Relaxed structures from a DFT study of Co(CH2CHCH2)(CO)3 adsorbed on Co/Si-terminated CoSi(100) precovered with 15.4 H per nm²

They can include metastable forms and reference structures, such as a clean host or a free molecule. Learned potentials proposed many of the starting structures, and made any amorphous part.

A slab (C6Co65H29O3Si64), relaxed in rev-vdW-DF2 with the first 64 atoms held:
167
Lattice="12.4992 0 0 0 12.4992 0 0 0 27.5" pbc="T T F"
Co 0 2.219 6
Co 6.25 2.219 6
Co 3.125 5.344 6
Co 9.374 5.344 6
Co 0 8.469 6
Co 6.25 8.469 6
Co 3.125 11.594 6
Co 9.374 11.594 6
Si 0.983 0 6.055
Si 7.232 0 6.055
Si 4.107 3.125 6.055
Si 10.357 3.125 6.055
Si 0.983 6.25 6.055
Si 7.232 6.25 6.055
Si 4.107 9.374 6.055
Si 10.357 9.374 6.055
Si 4.687 0.58 6.874
Si 10.937 0.58 6.874
Co 2.468 1.562 6.929
Co 8.718 1.562 6.929
Si 1.562 3.704 6.874
Si 7.812 3.704 6.874
Co 5.593 4.687 6.929
Co 11.842 4.687 6.929
Si 4.687 6.829 6.874
Si 10.937 6.829 6.874
Co 2.468 7.812 6.929
Co 8.718 7.812 6.929
Si 1.562 9.954 6.874
Si 7.812 9.954 6.874
Co 5.593 10.937 6.929
Co 11.842 10.937 6.929
Co 4.687 2.468 8.21
Co 10.937 2.468 8.21
Co 1.562 5.593 8.21
Co 7.812 5.593 8.21
Co 4.687 8.718 8.21
Co 10.937 8.718 8.21
Co 1.562 11.842 8.21
Co 7.812 11.842 8.21
Si 0.58 1.562 8.264
Si 6.829 1.562 8.264
Si 3.704 4.687 8.264
Si 9.954 4.687 8.264
Si 0.58 7.812 8.264
Si 6.829 7.812 8.264
Si 3.704 10.937 8.264
Si 9.954 10.937 8.264
Co 5.344 0 9.138
Co 11.594 0 9.138
Si 3.125 0.983 9.084
Si 9.374 0.983 9.084
Co 2.219 3.125 9.138
Co 8.469 3.125 9.138
Si 0 4.107 9.084
Si 6.25 4.107 9.084
Co 5.344 6.25 9.138
Co 11.594 6.25 9.138
Si 3.125 7.232 9.084
Si 9.374 7.232 9.084
Co 2.219 9.374 9.138
Co 8.469 9.374 9.138
Si 0 10.357 9.084
Si 6.25 10.357 9.084
Co 6.24 2.207 10.427
Co 12.489 2.207 10.427
Co 3.115 5.331 10.427
Co 9.364 5.331 10.427
Co 6.239 8.455 10.426
Co 12.49 8.456 10.428
Co 3.114 11.581 10.426
Co 9.364 11.581 10.427
Si 0.986 0.004 10.478
Si 7.236 0.005 10.477
Si 4.111 3.128 10.478
Si 10.361 3.129 10.478
Si 0.987 6.253 10.478
Si 7.236 6.253 10.478
Si 4.111 9.377 10.476
Si 10.361 9.377 10.478
Si 4.678 0.563 11.291
Si 10.929 0.563 11.291
Si 1.554 3.688 11.292
Si 7.803 3.687 11.292
Si 4.678 6.81 11.292
Si 10.929 6.812 11.292
Si 1.554 9.936 11.292
Si 7.803 9.937 11.289
Co 2.5 1.552 11.356
Co 8.75 1.551 11.354
Co 5.625 4.675 11.357
Co 11.874 4.677 11.356
Co 2.5 7.8 11.356
Co 8.749 7.799 11.354
Co 5.624 10.926 11.35
Co 11.875 10.926 11.356
Si 0.558 1.49 12.713
Si 6.808 1.49 12.713
Co 4.711 2.47 12.656
Co 10.96 2.471 12.654
Si 3.683 4.614 12.714
Si 9.932 4.614 12.712
Co 1.586 5.596 12.656
Co 7.834 5.595 12.655
Si 0.559 7.739 12.713
Si 6.806 7.737 12.712
Co 4.708 8.72 12.652
Co 10.961 8.72 12.655
Si 3.682 10.863 12.709
Si 9.932 10.865 12.709
Co 1.586 11.845 12.655
Co 7.833 11.847 12.653
Si 3.168 0.919 13.537
Si 9.416 0.92 13.534
Co 2.117 3.019 13.495
Co 8.368 3.02 13.491
Si 0.044 4.044 13.535
Si 6.294 4.042 13.54
Co 5.242 6.144 13.495
Co 11.491 6.145 13.495
Si 3.171 7.17 13.54
Si 9.418 7.167 13.531
Co 2.118 9.269 13.495
Co 8.365 9.269 13.485
Si 0.044 10.294 13.537
Si 6.289 10.292 13.523
Co 5.239 12.392 13.489
Co 11.492 12.396 13.492
H 5.098 2.925 14.134
H 11.345 2.931 14.132
H 1.973 6.055 14.133
H 8.22 6.055 14.132
H 5.092 9.177 14.127
H 11.349 9.181 14.134
H 1.972 12.304 14.132
H 8.221 12.307 14.135
H 4.431 0.377 14.707
H 10.696 0.399 14.707
H 2.505 1.967 14.673
H 8.754 1.967 14.67
H 1.309 3.509 14.709
H 7.558 3.502 14.708
H 5.627 5.09 14.674
H 11.878 5.09 14.672
H 4.44 6.638 14.711
H 10.684 6.636 14.71
H 2.507 8.217 14.674
H 8.745 8.213 14.664
H 1.308 9.756 14.71
H 7.558 9.77 14.693
H 5.625 11.335 14.662
H 11.883 11.345 14.671
H 9.538 10.617 15.77
O 6.808 1.082 16.708
C 9.608 10.612 16.862
O 5.683 9.313 17.002
C 7.229 0.08 17.099
H 10.009 0.238 17.07
H 8.904 8.572 17.082
C 6.551 10.023 17.28
C 9.23 9.472 17.607
C 9.844 11.797 17.6
Co 7.874 11.079 17.77
H 9.634 9.312 18.608
H 10.286 11.74 18.595
C 7.739 11.199 19.56
O 7.597 11.303 20.699

A slab (C6Co65H29O3Si64), relaxed in rev-vdW-DF2 with the first 64 atoms held:
167
Lattice="12.4992 0 0 0 12.4992 0 0 0 27.5" pbc="T T F"
Co 0 2.219 6
Co 6.25 2.219 6
Co 3.125 5.344 6
Co 9.374 5.344 6
Co 0 8.469 6
Co 6.25 8.469 6
Co 3.125 11.594 6
Co 9.374 11.594 6
Si 0.983 0 6.055
Si 7.232 0 6.055
Si 4.107 3.125 6.055
Si 10.357 3.125 6.055
Si 0.983 6.25 6.055
Si 7.232 6.25 6.055
Si 4.107 9.374 6.055
Si 10.357 9.374 6.055
Si 4.687 0.58 6.874
Si 10.937 0.58 6.874
Co 2.468 1.562 6.929
Co 8.718 1.562 6.929
Si 1.562 3.704 6.874
Si 7.812 3.704 6.874
Co 5.593 4.687 6.929
Co 11.842 4.687 6.929
Si 4.687 6.829 6.874
Si 10.937 6.829 6.874
Co 2.468 7.812 6.929
Co 8.718 7.812 6.929
Si 1.562 9.954 6.874
Si 7.812 9.954 6.874
Co 5.593 10.937 6.929
Co 11.842 10.937 6.929
Co 4.687 2.468 8.21
Co 10.937 2.468 8.21
Co 1.562 5.593 8.21
Co 7.812 5.593 8.21
Co 4.687 8.718 8.21
Co 10.937 8.718 8.21
Co 1.562 11.842 8.21
Co 7.812 11.842 8.21
Si 0.58 1.562 8.264
Si 6.829 1.562 8.264
Si 3.704 4.687 8.264
Si 9.954 4.687 8.264
Si 0.58 7.812 8.264
Si 6.829 7.812 8.264
Si 3.704 10.937 8.264
Si 9.954 10.937 8.264
Co 5.344 0 9.138
Co 11.594 0 9.138
Si 3.125 0.983 9.084
Si 9.374 0.983 9.084
Co 2.219 3.125 9.138
Co 8.469 3.125 9.138
Si 0 4.107 9.084
Si 6.25 4.107 9.084
Co 5.344 6.25 9.138
Co 11.594 6.25 9.138
Si 3.125 7.232 9.084
Si 9.374 7.232 9.084
Co 2.219 9.374 9.138
Co 8.469 9.374 9.138
Si 0 10.357 9.084
Si 6.25 10.357 9.084
Co 0.015 2.207 10.419
Co 6.252 2.229 10.407
Co 3.123 5.326 10.42
Co 9.357 5.348 10.439
Co 6.242 8.463 10.42
Co 12.491 8.459 10.432
Co 3.151 11.588 10.421
Co 9.377 11.588 10.42
Si 1.008 -0.001 10.488
Si 7.24 0.004 10.47
Si 4.117 3.127 10.482
Si 10.368 3.143 10.472
Si 0.98 6.244 10.469
Si 7.224 6.281 10.493
Si 4.112 9.374 10.473
Si 10.357 9.401 10.482
Si 4.716 0.566 11.283
Si 10.947 0.572 11.264
Co 8.735 1.582 11.334
Si 1.557 3.677 11.277
Si 7.808 3.713 11.289
Si 4.682 6.818 11.275
Si 10.911 6.831 11.294
Co 2.46 7.797 11.346
Si 1.566 9.934 11.273
Si 7.799 9.948 11.318
Co 5.637 10.918 11.325
Co 2.499 1.56 11.38
Co 5.61 4.672 11.37
Co 11.823 4.697 11.379
Co 8.707 7.837 11.379
Co 11.865 10.957 11.377
Co 4.772 2.444 12.646
Co 10.996 2.427 12.591
Co 1.565 5.524 12.595
Co 7.8 5.606 12.642
Co 4.664 8.716 12.6
Co 10.952 8.72 12.617
Co 1.678 11.772 12.629
Co 7.834 11.875 12.616
Si 0.612 1.483 12.745
Si 6.844 1.54 12.665
Si 3.69 4.6 12.75
Si 0.554 7.742 12.728
Si 3.799 10.913 12.741
Si 9.924 10.915 12.732
Si 9.919 4.659 12.753
Si 6.777 7.83 12.86
Si 3.251 0.886 13.5
Si 9.441 0.897 13.45
Si 0.025 4.032 13.524
Co 5.216 6.166 13.477
Si 3.134 7.09 13.472
Si 9.364 7.233 13.546
Co 2.177 9.238 13.512
Si 0.093 10.286 13.519
Co 5.361 12.38 13.503
Co 2.176 3.046 13.579
Co 8.435 3.062 13.564
Si 6.275 4.078 13.557
Co 11.537 6.194 13.575
Co 8.479 9.323 13.565
Si 6.295 10.27 13.597
Co 11.594 12.45 13.572
H 3.817 9.451 13.891
H 6.98 12.475 13.913
H 5.166 2.899 14.13
H 11.393 2.93 14.086
H 1.979 6.015 14.079
H 8.211 6.117 14.126
H 11.438 9.217 14.086
H 2.088 12.281 14.11
H 0.052 0.863 14.373
H 3.119 3.979 14.374
H 9.402 4.002 14.351
H 12.487 7.138 14.356
H 8.762 1.889 14.644
H 2.349 8.115 14.626
H 10.642 0.328 14.712
H 2.54 1.924 14.667
H 1.201 3.397 14.718
H 7.447 3.43 14.703
H 5.618 5.145 14.683
H 11.863 5.082 14.687
H 10.556 6.594 14.703
H 4.458 6.716 14.679
H 11.915 11.334 14.673
H 1.534 9.834 14.754
C 9.009 9.742 15.304
C 5.098 12.214 15.535
H 7.968 12.222 15.562
Co 7.072 9.664 15.737
H 4.114 11.761 15.742
H 5.04 0.768 15.873
C 5.468 8.964 15.969
O 9.979 9.942 15.953
O 4.451 8.575 16.367
C 6.113 11.542 16.426
C 7.495 11.662 16.373
C 7.64 8.784 17.17
H 8.096 11.551 17.276
H 5.699 11.225 17.393
O 7.964 8.192 18.106
